Simulation summary

GaAlSeS (P3m1), -1% biaxial strain in the (0001) plane by r²SCAN+rVV10 => strain energy E_s 2.063 meV per atom, average in-plane normal stress (+ tensile, − compressive) -1.402 GPa
Ba3Sn2O7 (Cmmm), +1% biaxial strain in the (001) plane by MACE-MPA-0+D3(BJ) (machine-learned potential) => strain energy E_s 1.630 meV per atom, average in-plane normal stress (+ tensile, − compressive) 1.546 GPa
MgCdZn2S4 (I-42m, #121), uniaxially strained by +1.5% along [110] by r²SCAN => strain energy E_s 1.097 meV per atom, applied uniaxial stress (σ > 0 for tension) 1.075 GPa
K2TaNbO6 (Imm2, #44), (010) plane strained biaxially by +2%, remaining dimensions unchanged by r²SCAN => strain energy E_s 8.339 meV per atom, average in-plane normal stress (+ tensile, − compressive) 4.668 GPa